First-principles data

BaAu2SiS4 (I222, orthorhombic) by TASK -> theoretical direct–fundamental bandgap difference (TASK) 0.39 eV
MgBeTi2V2O8 (C222_1, orthorhombic) by r²SCAN+U -> shear modulus of elasticity 88 GPa, elastic modulus (E) 227 GPa